Mg diffusion along the coincidence interface of Al(111) with Ti-terminated TiN(111), matched at 13:12 surface cells, rotated by 16.1°, TiN strained by -1.7% and -1.7% by r²SCAN (remark: this method missed its lab check; an idealized interface) => relative energy of substitutional Mg, referenced to the most stable Mg state there 0.00 eV, relative energy of the substitutional Mg–vacancy pair on Al sites, referenced to the most stable Mg state there 0.43 eV
Mg hopping along the Rh/TiN coincidence interface (Rh(111) ∥ TiN(111), Ti-terminated), matched at 16:13 surface cells, rotated by 13.9°, TiN strained by -0.4% and -0.4% by RPBE (remark: the same calculation in r2SCAN missed its lab check; an idealized interface) => relative energy of substitutional Mg, referenced to the most stable Mg state there 0.00 eV